Computed values

crystal, space group, case, functional, remark, result
surface reaction CH3CH2I_ads → CH2CH2I_ads + H_ads on Ru(0001) with 5.9 × 10¹⁴ cm⁻² of preadsorbed Cl, -, 1.02 nm² cell, RPBE//rev-vdW-DF2, not checked against measurements, reaction energy (each species adsorbed separately) 1.16 eV
atomic Cl adsorbed on Ni/Si-terminated NiSi(111) precovered with 1.9 dmap per nm², -, "1.54 nm² cell, dmap: 1-dimethylamino-2-propoxide", RPBE//rev-vdW-DF2, the same calculation in rev-vdW-DF2 missed its lab check on clean surfaces; the layer has a lower arrangement that the search missed; the clean surface's cell may differ in width, change in adsorption energy from the clean surface (positive if weaker) 0.19 eV
"AbC AcB-stacked HfSSe on HfSe2, with HfSSe ordered Se-Hf-S from the bottom", -, "sites lettered from the bottom, anions in capitals, strained to a common lattice", r2SCAN+rVV10, not checked against measurements, valence band maximum relative to the vacuum above (at Γ) -5.693 eV; share of the valence band maximum on layer 1 from the bottom 99 %; share of the valence band maximum on layer 2 from the bottom 1 %; conduction band minimum relative to the vacuum above (at M) -4.927 eV; share of the conduction band minimum on layer 1 from the bottom 0.00 %; share of the conduction band minimum on layer 2 from the bottom 100 %
"F-substituted m-WO3(001), initially bare, with 3.7 O per nm² removed and 2 F added for each", -, "removal of one surface atom as WO2F2(g), 1.08 nm² cell", RPBE//r2SCAN+rVV10, "not checked against measurements; a rebuilt layer, which a real surface needn't reach; an upper bound", "removal energy (at the easiest site found, with any ligands taken from the surface) 0.96 eV"
α-cristobalite SiO2(101) with 4.9 single silanols per nm², -, "band of the bend of OH bonded to Ga and Hf (mixed with the Hf-O stretch of O bonded to Ga and Hf; Hf-O stretch of OH bonded to Hf; one mode per cell) at the reacting site after the step Hf-O-H* + GaMe3 → Hf-O-GaMe2* + CH4 (earlier: HfCl4 binds at O-H and loses Cl as HCl, then H2O replaces the grafted group's Cl with OH, releasing HCl (three times)), 1.6 nm² cell", r2SCAN+rVV10, such values missed their lab check in r2SCAN+rVV10; the product may have lower forms, harmonic wavenumber 647 cm-1
elementary step Ta(NH)I4* → Ta(NH)I3* + I* on the N-terminated (10-11) surface of ε-phase TaN, -, -, harmonic transition-state theory on RPBE//rev-vdW-DF2, a pose with a barely broken bond is lower, "log10 of the backward rate constant in s⁻¹ (300 °C, per site at unit coverages) 5.6"
gas-phase dissociative electron attachment e⁻ + TiH(vinyl)3 → TiH(vinyl)2 + C2H3⁻, -, -, B2GP-PLYP-D3(BJ)//ωB97X-D3(BJ), not checked against measurements, thermochemical threshold energy at 0 K 2.37 eV
4H-SiC, P63mc, "O_C-Al_Si, 4H polytype, charge 0, spin 1/2, on the hexagonal site of C and the quasi-cubic site of Si, about C1 symmetry, nucleus: O with 2 Si at 1.77 to 1.78 Å and 1 Al at 1.94 Å, part of the defect, 2.58 Å from the atom with the most spin", HSE06, -, isotropic ¹⁷O hyperfine coupling a -169 MHz; axial ¹⁷O hyperfine coupling b (A∥ = a + 2b) -9.15 MHz; quadrupole coupling eQVzz/h of ¹⁷O 4.86 MHz; field-gradient asymmetry η 0.82; net spin on the atom (in its Voronoi cell) 0.106 electrons; net s spin on the atom (in its PAW sphere) 0.018 electrons
clean monoclinic HfO2(-111) surface, -, "Si atom (bonded to 2 H and N, and to O of the surface) of intact adsorbed trisilylamine, coverage 0.76 per nm²", PBEsol ΔSCF on r2SCAN+rVV10 geometries, "its lab check passed, but had no case like this; at best metastable, as a reacted form is lower", "core-level Si 2p3/2 binding energy (from the vacuum level of the adsorbate-free surface, calibrated to one measured line) 106.01 eV"
IrSi, Pnma, Cu on Ir's site, RPBE on r2SCAN geometries, not checked against measurements, solution energy (against bulk Cu and bulk Ir) 0.70 eV
a Si dangling bond (backed by two C and one O) near the interface of SiO2 on 3C-SiC(001), -, "0.8 Å into the 3C-SiC from interface 1, total charge 0, reaction: Si• + H2 → Si-H + H", LC-ωPBE + transition-state theory with a kT/h prefactor, one path at one site in one model; may include a change elsewhere in the stack; the reactants have a lower arrangement; the same calculation in HSE06 missed its lab check, log10 of the zero-point-corrected forward rate per second (at 125 °C) 6.0; log10 of the zero-point-corrected forward rate per second (at 400 °C) 9.1
atomic H adsorbed on Co/Si-terminated CoSi(100) precovered with 15.4 H per nm², -, 1.56 nm² cell, RPBE//rev-vdW-DF2, the same calculation in rev-vdW-DF2 missed its lab check on clean surfaces; the clean surface's cell may differ in width, change in adsorption energy from the clean surface (positive if weaker) 0.26 eV
"N/H anion-codoped Pca21 ZrO2, N on 1.56% and H on 1.56% of the anion sublattice", -, "stress-free, Zr32O62NH cell, single domain, axis 1 the long one and 3 along the polarization as counted from fluorite", PBEsol, not checked against measurements, elastic constant C44 80 GPa; elastic constant C55 84 GPa; elastic constant C66 117 GPa
bilayer of GaSe-type GaInS2 (S-Ga-In-S from the bottom) on GaSe in AbbA AccA stacking, -, "sites lettered from the bottom, anions in capitals, strained to a common lattice", optB86b-vdW, not checked against measurements; sensitive to the choice of valence shells, energy relative to AbbA BaaB stacking 70.93 meV per unit cell; interlayer spacing between the facing atomic planes 3.790 Å
aqueous oxidation of the Si-Si bond of SiH3-SiH3 (a cluster model of silicon) by H2O2 with HCl, -, "3 further explicit waters, etchant at 1 mol/L, its parts already together, an alternative to the lowest path found, one-step oxidation", DLPNO-CCSD(T)/CBS//B3LYP-D4 plus ωB97M-V/SMD solvation, this method missed its lab check, Gibbs energy barrier at 25 °C (largest rise from the reactants or any minimum reached first) 134.0 kJ/mol
HCOOH* + I* → HCOO* + HI* on Mo(321) (5.4 I/nm² precoverage), -, 1.11 nm² cell, optB88-vdW//rev-vdW-DF2, "the same calculation in rev-vdW-DF2 missed its lab check on clean surfaces' barriers; the layer rearranges into a higher form than its reference, and a lower one may exist; the path's real top is probably higher; only an estimate, as no saddle converged; it binds differently on the clean surface", "energy of the transition state less that on the clean surface, both relative to the gas 2.07 eV"